* reaction [NiCl(H<sub>2</sub>O)<sub>5</sub>]⁺ + Cl⁻ ⇌ [NiCl<sub>2</sub>(H<sub>2</sub>O)<sub>4</sub>] + H<sub>2</sub>O in aqueous solution: PBE0-D3(BJ)/SMD//B3LYP-D4 with no outer waters (remark: the same calculation in ωB97M-V/SMD missed its lab check; the method's mean absolute error on like measurements is 8.8 log units) log10 of the binding constant at 25 °C 5.8
* aqueous complexation reaction Cu(H<sub>3</sub>SiO<sub>4</sub>)(H<sub>2</sub>O)<sub>5</sub>⁺ + H<sub>3</sub>SiO<sub>4</sub>⁻ = Cu(H<sub>3</sub>SiO<sub>4</sub>)<sub>2</sub>(H<sub>2</sub>O)<sub>4</sub>⁰ + H<sub>2</sub>O, ligand, in any protonation state: silicate: LC-ωPBE-D3(BJ)/SMD//B3LYP-D4 with no outer waters (remark: the same calculation in ωB97M-V/SMD missed its lab check; the method's mean absolute error on like measurements is 8.8 log units) log10 of the binding constant at 25 °C 9.2